Computed values

Within B3LYP, TiSiC₂ [P6₃mc] (at the lattice parameters of HfSiC₂) is found to have a calculated band gap of 2.49 eV.
ZrSSe [P6₃mc] (at the lattice parameters of SnSSe) was studied in r2SCAN+rVV10, where its hole mass (harmonic mean over directions) equals 0.383 m_e, its shear modulus (Hill average) equals 21.59 GPa, its Young's modulus (Hill average) equals 53.84 GPa, its elastic constant C11 equals 125.0 GPa and its elastic constant C12 equals 26.58 GPa.
ZnMgSSe [R3m] (+2% (101̄0) biaxial strain) was studied in SCAN, where its calculated band gap equals 2.27 eV.
MnCo7 [P-6m2] was studied in r2SCAN meta-GGA (remark: doubtful), where its orbital moment of the most magnetic element equals 0.013 μB.
Within HSE06 hybrid DFT, SnAg₂SrS₃Se [P1] is found to have a volume of 25.2 Å³/atom.
Within r2SCAN meta-GGA, Cu₂MgSiS₂TeSe [Cc] is found to have a density of 4.290 g/cm³, a mean distance to the nearest neighbour of 2.312 Å, a lattice constant a of 10.84 Å, a lattice constant b of 7.881 Å, a lattice constant c of 8.159 Å and a β of the conventional cell of 90.40 °.
Within DFT (PBEsol), GaCoNi₂O₆ [R3] (+3% (0001) biaxial strain) is found to have a volume of 9.2 Å³/atom.
Within r2SCAN meta-GGA, Sn₅GaMg₄ [P4/mmm] (uniaxial strain ε = +2% along [110]) is found to have a mean transverse strain of -0.807 %.
Within DFT (PBEsol), Ga₂Ir₄Sr₄SiGe [I4mm] (under uniaxial strain of +2.4% in the [100] direction, other dimensions fixed) is found to have a density of states within about 0.4 eV of the Fermi level of 0.479 states/eV per atom, an energy relative to the unstrained cell of 6.401 meV/atom and a uniaxial stress, positive in tension of 3.751 GPa.
PtBa [P6₃/mmc] was studied in r2SCAN meta-GGA, where its formation energy equals -0.90 eV/atom.
Within HSE06 hybrid DFT, Zn₃Au₅ [P4/mmm] (+0.5% (001) biaxial strain) is found to have a calculated band gap of 0.00 eV.
Within TASK, PbB₂SnO₆ [R3̄] is found to have a hole mass (harmonic mean over directions) of 1.994 m_e.